Task: estimate the PBEsol+DMFT result for ZrTiGaC [Pm] (1 + 1 superlattice).
Answer: largest paramagnetic-state d-shell local moment at long times 0.075 μB, largest instantaneous d-shell moment m_inst 1.546 μB and quasiparticle mass enhancement 1/Z 1.052

Task: estimate the OFR2 result for La2MgPb [Fm-3m].
Answer: theoretical band gap E_g 0.0 eV

Q: What does DFT (PBEsol) give for ScCu4Sn [F-43m, cubic]?
A: The DOS near E_F (about ±0.4 eV) is 0.593 states/eV per atom.

Task: estimate the hybrid DFT (HSE06) result for wolframite-type GaNbO4.
Answer: average bond length from Ga to its 6 closest atoms 1.995 Å